First-principles data

* isolated Na atom on suspended defect-free single-layer 2H-WSe2, strained 2% biaxially in tension, at the site where it adsorbs: r2SCAN+rVV10 (remark: the spin state depends on the k-mesh) Hirshfeld-partitioned spin magnetization on Na 0.00 μB, N↑ − N↓ 1 μB